Computed values

Formula & Space group & Case & observed & Functional & Result \\
\hline
Tl$_2$ZrCl$_4$Br$_2$ & C2/m & - & - & DFT-HSE06 & unit-cell parameter a 13.29 Å; unit-cell parameter b 7.251 Å; unit cell dimension c 7.607 Å \\
TaMo$_6$ & R-3 & Zr atom occupying a Ta lattice site, 1-in-5 replacement & - & DFT-r2SCAN & unit-cell parameter a 11.86 Å; unit cell dimension c 2.761 Å; mean dopant-site bond length (CN = 8) 2.790 Å; volumetric strain based on volume per atom 0.505 % \\
Ge$_5$Si$_7$ & Pmm2 & B atom occupying a Si lattice site (site 3 of 7), 1-in-28 replacement & - & DFT-r2SCAN & unit-cell parameter a 3.887 Å; unit-cell parameter b 3.878 Å; unit cell dimension c 16.54 Å; mean dopant-site bond length (CN = 4) 2.138 Å; volumetric strain based on volume per atom -1.668 % \\
AlGa & Amm2 & Cd substituting for Al (next to 8 Al and 2 Ga), 1 in 15 & - & DFT-r2SCAN & unit-cell parameter a 8.943 Å; unit-cell parameter b 2.785 Å; unit cell dimension c 8.573 Å; mean dopant-site bond length (CN = 10) 2.879 Å; volumetric strain based on volume per atom 1.335 % \\
CaMo$_6$Se$_8$ & R-3 & - & a = 9.5, c = 11.83 Å (rhombohedral, hexagonal axes) & DFT-r2SCAN & unit-cell parameter a 9.611 Å; unit cell dimension c 11.91 Å \\
CrPO$_5$ & Cc & - & - & DFT-r2SCAN & unit-cell parameter a 7.196 Å; unit-cell parameter b 6.843 Å; unit cell dimension c 7.161 Å \\
MgAu$_{14}$Al & P4/mmm & Pt atom occupying an Au lattice site (site 4 of 5), 1-in-28 replacement & - & DFT-r2SCAN & unit-cell parameter a 5.797 Å; unit cell dimension c 8.178 Å; mean dopant-site bond length (CN = 12) 2.832 Å; volumetric strain based on volume per atom -0.453 % \\
Au$_2$Ga$_5$ & C2/c & - & - & DFT-PBEsol & unit-cell parameter a 14.78 Å; unit-cell parameter b 6.886 Å; unit cell dimension c 5.112 Å; calculated density 10.10 g/cm^3; ⟨d$_{NN}$⟩ 2.587 Å; β angle of the conventional unit cell 110.1 ° \\
BiSbAs$_2$ & R3m & Mg atom occupying a Sb lattice site, 1-in-7 replacement & - & r2SCAN+D3(BJ) & unit-cell parameter a 3.994 Å; unit cell dimension c 23.90 Å; mean dopant-site bond length (CN = 3) 2.690 Å; volumetric strain based on volume per atom -2.009 % \\
In2Al3PAs4 & I-4m2 & - & - & DFT-r2SCAN & unit-cell parameter a 4.100 Å; unit cell dimension c 29.06 Å \\
Ca$_2$Cu$_4$AlGe$_3$ & C222 & - & - & DFT-r2SCAN & unit-cell parameter a 5.711 Å; unit-cell parameter b 5.715 Å; unit cell dimension c 10.47 Å \\
VAu$_3$ & P4/nmm & - & - & DFT-r2SCAN & unit-cell parameter a 3.124 Å; unit cell dimension c 13.57 Å; calculated density 16.09 g/cm^3; ⟨d$_{NN}$⟩ 2.743 Å; smallest interatomic separation 2.517 Å \\
Rb$_2$AsH & Cmcm & Cs atom occupying a Rb lattice site, 1-in-16 replacement & - & DFT-r2SCAN & unit-cell parameter a 8.538 Å; unit-cell parameter b 8.018 Å; unit cell dimension c 8.536 Å; mean dopant-site bond length (CN = 2) 3.092 Å; volumetric strain based on volume per atom 1.012 % \\
In$_3$Al$_2$P$_3$Sb$_2$ & Imm2 & - & - & DFT-HSE06 & unit-cell parameter a 4.233 Å; unit-cell parameter b 4.233 Å; unit cell dimension c 29.92 Å; calculated density 4.553 g/cm^3; ⟨d$_{NN}$⟩ 2.549 Å; average distance d$_{avg}$ from In to the 4 nearest atoms 2.637 Å \\
K$_4$BaU$_3$O$_{12}$ & Im-3m & vanadium atom occupying a U lattice site, 1-in-6 replacement & - & DFT-PBEsol & unit-cell parameter a 8.700 Å; mean dopant-site bond length (CN = 2) 1.767 Å; volumetric strain based on volume per atom -2.861 % \\
L12 FePd$_3$ & - & Au atom occupying a Fe lattice site, 1-in-8 replacement & - & DFT-PBEsol & unit-cell parameter a 3.839 Å; mean dopant-site bond length (CN = 12) 2.769 Å; volumetric strain based on volume per atom 1.000 % \\